DFT results

Crystal & Case & Theory & Remark & ε(+1/0) − E$_{VBM}$, 4H-SiC [eV] \\
\hline
interstitial H near the interface of SiO2 on 4H-SiC(1-100) & 2.9 Å into the 4H-SiC from interface 1, bonded to 1 C + 1 Si at charge +1, bonded to 3 Si at charge -1 & TASK & one site in one model; a metastable level in HSE06; the same calculation in HSE06 missed its lab check & 2.28 \\